[MACE-MPA-0 (machine-learned potential)] CoRuNi16 in C2/m: shear modulus (Hill average) = 98.47 GPa, Young's modulus (Hill average) = 256.4 GPa, Poisson's ratio (Hill average) = 0.302, longitudinal speed of sound in a polycrystal = 6.175 km/s, transverse speed of sound in a polycrystal = 3.290 km/s, elastic Debye temperature = 489.9 K
[PET-OMat-S (machine-learned potential)] AgNaIn2S4 in I-42m: shear modulus (Hill average) = 14.48 GPa, Young's modulus (Hill average) = 39.06 GPa, elastic constant C11 = 52.22 GPa, elastic constant C12 = 39.28 GPa, elastic constant C13 = 35.68 GPa, elastic constant C33 = 62.61 GPa
[SevenNet-0 (machine-learned potential)] NbNiMo4 in Cmmm: shear modulus (Hill average) = 45.13 GPa, Young's modulus (Hill average) = 126.2 GPa, Poisson's ratio (Hill average) = 0.398, longitudinal speed of sound in a polycrystal = 5.291 km/s, transverse speed of sound in a polycrystal = 2.179 km/s, elastic Debye temperature = 293.9 K
[DFT (PBEsol)] ordered Hf0.5Ti0.5NiSi in R3m: shear modulus (Hill average) = 96.72 GPa, Young's modulus (Hill average) = 243.6 GPa, elastic constant C11 = 300.3 GPa, elastic constant C12 = 102.1 GPa, elastic constant C13 = 103.2 GPa
[PET-OMat-S (machine-learned potential)] Cd2Pt6Si in C2/m: shear modulus (Hill average) = 41.80 GPa, Young's modulus (Hill average) = 115.3 GPa, Poisson's ratio (Hill average) = 0.380, longitudinal speed of sound in a polycrystal = 3.760 km/s, transverse speed of sound in a polycrystal = 1.657 km/s, elastic Debye temperature = 215.5 K
[PET-MAD-S 1.6 (machine-learned potential)] CaB6 in Pm-3m: shear modulus (Hill average) = 90.91 GPa, Young's modulus (Hill average) = 223.9 GPa, elastic constant C11 = 380.1 GPa, elastic constant C12 = 18.43 GPa, elastic constant C44 = 55.15 GPa, Poisson's ratio (Hill average) = 0.232; vs measured: Young's modulus 451.11 GPa (293 K)
[MACE-MPA-0 (machine-learned potential)] BaTaIrO6 in P312: shear modulus (Hill average) = 31.16 GPa, Young's modulus (Hill average) = 83.08 GPa, elastic constant C11 = 149.2 GPa, elastic constant C12 = 75.11 GPa, elastic constant C13 = 54.80 GPa, elastic constant C33 = 101.3 GPa
[SevenNet-l3i5 (machine-learned potential)] Al6P2AsSb3 in P3m1: shear modulus (Hill average) = 25.62 GPa, Young's modulus (Hill average) = 66.91 GPa, elastic constant C11 = 91.98 GPa, elastic constant C12 = 39.31 GPa, elastic constant C13 = 37.99 GPa, elastic constant C33 = 102.3 GPa
[rigid-ion Morse (force field)] Ba3CaGe2O8 in P-3m1: shear modulus (Hill average) = 39.13 GPa, Young's modulus (Hill average) = 98.80 GPa, elastic constant C11 = 119.6 GPa, elastic constant C12 = 44.38 GPa, elastic constant C13 = 31.08 GPa, elastic constant C33 = 176.9 GPa
[MACE-MPA-0 (machine-learned potential)] Sc2Rh4Au2B in I4/mmm: shear modulus (Hill average) = 52.23 GPa, Young's modulus (Hill average) = 142.2 GPa, elastic constant C11 = 263.9 GPa, elastic constant C12 = 100.1 GPa, elastic constant C13 = 140.9 GPa, elastic constant C33 = 243.0 GPa
[MACE-MPA-0 (machine-learned potential)] Al6SbAs5 in R3: shear modulus (Hill average) = 33.11 GPa, Young's modulus (Hill average) = 86.66 GPa, elastic constant C11 = 121.4 GPa, elastic constant C12 = 57.10 GPa, elastic constant C13 = 44.75 GPa, elastic constant C33 = 144.7 GPa
[MACE-MPA-0 (machine-learned potential)] MnHgSSe in P3m1 (remark: not the ground state): shear modulus (Hill average) = 10.40 GPa, Young's modulus (Hill average) = 28.91 GPa, elastic constant C11 = 55.88 GPa, elastic constant C12 = 38.49 GPa, elastic constant C13 = 32.47 GPa, elastic constant C33 = 74.48 GPa
[PET-MAD-S 1.6 (machine-learned potential)] ordered Mg0.6Hg0.4S0.6Te0.4 in I-4m2: shear modulus (Hill average) = 17.47 GPa, Young's modulus (Hill average) = 46.78 GPa, elastic constant C11 = 78.35 GPa, elastic constant C12 = 27.35 GPa, elastic constant C13 = 41.90 GPa, elastic constant C33 = 57.77 GPa
[SevenNet-0 (machine-learned potential)] InSeO3F in P-1: shear modulus (Hill average) = 20.66 GPa, Young's modulus (Hill average) = 54.60 GPa, Poisson's ratio (Hill average) = 0.321, longitudinal speed of sound in a polycrystal = 4.119 km/s, transverse speed of sound in a polycrystal = 2.113 km/s, elastic Debye temperature = 282.0 K
[PET-OMat-S (machine-learned potential)] Cs2Rb2Cu2PAs in Pm: shear modulus (Hill average) = 4.33 GPa, Young's modulus (Hill average) = 11.92 GPa, Poisson's ratio (Hill average) = 0.375, longitudinal speed of sound in a polycrystal = 2.273 km/s, transverse speed of sound in a polycrystal = 1.016 km/s, elastic Debye temperature = 106.3 K
[PET-MAD-S 1.6 (machine-learned potential)] Mg4Pd3Au in R-3m: shear modulus (Hill average) = 25.03 GPa, Young's modulus (Hill average) = 68.70 GPa, elastic constant C11 = 149.4 GPa, elastic constant C12 = 68.73 GPa, elastic constant C13 = 50.94 GPa, elastic constant C33 = 166.3 GPa
[DFT (PBEsol)] Hf2Co3NiSi4 in P-4m2: shear modulus (Hill average) = 104.0 GPa, Young's modulus (Hill average) = 265.3 GPa, elastic constant C11 = 300.8 GPa, elastic constant C12 = 123.4 GPa, elastic constant C13 = 147.5 GPa, elastic constant C33 = 340.7 GPa
[r2SCAN meta-GGA] Ni5Cu7 in Cmmm (remark: doubtful): shear modulus (Hill average) = 73.50 GPa, Young's modulus (Hill average) = 194.9 GPa, Poisson's ratio (Hill average) = 0.326, longitudinal speed of sound in a polycrystal = 5.531 km/s, transverse speed of sound in a polycrystal = 2.811 km/s, elastic Debye temperature = 421.9 K
[EAM (force field)] Ti2TaCu6 in P6/mmm: shear modulus (Hill average) = 46.73 GPa, Young's modulus (Hill average) = 124.1 GPa, elastic constant C11 = 203.1 GPa, elastic constant C12 = 88.13 GPa, elastic constant C13 = 65.19 GPa, elastic constant C33 = 237.3 GPa
[SevenNet-l3i5 (machine-learned potential)] Ga5N3O3 in Pmm2: shear modulus (Hill average) = 44.83 GPa, Young's modulus (Hill average) = 118.2 GPa, Poisson's ratio (Hill average) = 0.319, longitudinal speed of sound in a polycrystal = 5.720 km/s, transverse speed of sound in a polycrystal = 2.951 km/s, elastic Debye temperature = 419.8 K
[PET-OMat-S (machine-learned potential)] Cr3VAl4 in P4/mmm: shear modulus (Hill average) = 61.51 GPa, Young's modulus (Hill average) = 155.6 GPa, elastic constant C11 = 154.6 GPa, elastic constant C12 = 77.26 GPa, elastic constant C13 = 97.97 GPa, elastic constant C33 = 137.6 GPa
[MACE-MPA-0 (machine-learned potential)] PbZrTi2O7 in P2_1/m: shear modulus (Hill average) = 54.88 GPa, Young's modulus (Hill average) = 142.6 GPa, Poisson's ratio (Hill average) = 0.299, longitudinal speed of sound in a polycrystal = 5.806 km/s, transverse speed of sound in a polycrystal = 3.109 km/s, elastic Debye temperature = 434.6 K
[MACE-MPA-0 (machine-learned potential)] VMnGa in I4mm: shear modulus (Hill average) = 83.35 GPa, Young's modulus (Hill average) = 210.1 GPa, elastic constant C11 = 231.3 GPa, elastic constant C12 = 107.0 GPa, elastic constant C13 = 100.9 GPa, elastic constant C33 = 233.2 GPa
[PET-OMat-S (machine-learned potential)] Mg2Pb3S3Se2 in R-3m: shear modulus (Hill average) = 30.41 GPa, Young's modulus (Hill average) = 77.12 GPa, elastic constant C11 = 87.19 GPa, elastic constant C12 = 36.14 GPa, elastic constant C13 = 38.29 GPa, elastic constant C33 = 99.95 GPa
[PET-MAD-S 1.6 (machine-learned potential)] ordered CdS0.5Se0.25Te0.25 in P3m1: shear modulus (Hill average) = 15.79 GPa, Young's modulus (Hill average) = 42.86 GPa, elastic constant C11 = 72.84 GPa, elastic constant C12 = 40.50 GPa, elastic constant C13 = 36.63 GPa, elastic constant C33 = 78.68 GPa
[Stillinger-Weber (force field)] Zn2HgS2Te in Cm: shear modulus (Hill average) = 29.29 GPa, Young's modulus (Hill average) = 77.95 GPa, Poisson's ratio (Hill average) = 0.331, longitudinal speed of sound in a polycrystal = 4.411 km/s, transverse speed of sound in a polycrystal = 2.219 km/s, elastic Debye temperature = 255.6 K
[DFT (PBEsol)] V11Ni in Immm: shear modulus (Hill average) = 47.56 GPa, Young's modulus (Hill average) = 132.3 GPa, Poisson's ratio (Hill average) = 0.391, longitudinal speed of sound in a polycrystal = 6.258 km/s, transverse speed of sound in a polycrystal = 2.652 km/s, elastic Debye temperature = 382.9 K
[MACE-MPA-0 (machine-learned potential)] WAu2 in P6/mmm: shear modulus (Hill average) = 64.64 GPa, Young's modulus (Hill average) = 176.3 GPa, elastic constant C11 = 294.1 GPa, elastic constant C12 = 165.8 GPa, elastic constant C13 = 140.4 GPa, elastic constant C33 = 484.5 GPa
[PET-OMat-S (machine-learned potential)] Y2Pt10Zn3Ga in Amm2: shear modulus (Hill average) = 65.25 GPa, Young's modulus (Hill average) = 173.7 GPa, Poisson's ratio (Hill average) = 0.331, longitudinal speed of sound in a polycrystal = 4.095 km/s, transverse speed of sound in a polycrystal = 2.059 km/s, elastic Debye temperature = 272.0 K
[PET-OMat-S (machine-learned potential)] V2WCr2 in R-3m: shear modulus (Hill average) = 71.23 GPa, Young's modulus (Hill average) = 193.1 GPa, elastic constant C11 = 312.9 GPa, elastic constant C12 = 166.2 GPa, elastic constant C13 = 185.8 GPa, elastic constant C33 = 296.4 GPa
[DFT (PBEsol)] CsKMgPb in P2_1/m: shear modulus (Hill average) = 6.12 GPa, Young's modulus (Hill average) = 15.58 GPa, Poisson's ratio (Hill average) = 0.272, longitudinal speed of sound in a polycrystal = 2.233 km/s, transverse speed of sound in a polycrystal = 1.250 km/s, elastic Debye temperature = 118.5 K
[DFT (PBEsol)] Mg3Zn3Se5Te in P3m1: shear modulus (Hill average) = 18.80 GPa, Young's modulus (Hill average) = 50.39 GPa, elastic constant C11 = 79.44 GPa, elastic constant C12 = 41.60 GPa, elastic constant C13 = 34.87 GPa